DFT results

When the recoil ejection of HF from the surface of rearranged amorphous SiO2 with free OH, then modified by adding 5.5 HF per nm² (single trajectory, 1.144 eV kick to the whole HF along the outward normal, not covalently bound, F 2.78 Å below the topmost atom, 1.45 nm² surface cell at 0 K) is calculated with r2SCAN molecular dynamics (remark: may be off, as the trajectory didn't conserve energy well; a learned potential made the glass), the mag. moment on the HF (atomic spheres, 16.3 fs) is 0.00 μB, the mag. moment on the HF (atomic spheres, 32.8 fs) is 0.00 μB, the mag. moment on the HF (atomic spheres, 49.3 fs) is 0.00 μB, the mag. moment on the HF (atomic spheres, 68.8 fs) is 0.00 μB, the mag. moment on the HF (atomic spheres, 88.3 fs) is 0.00 μB and the mag. moment on the HF (atomic spheres, 109.3 fs) is 0.00 μB.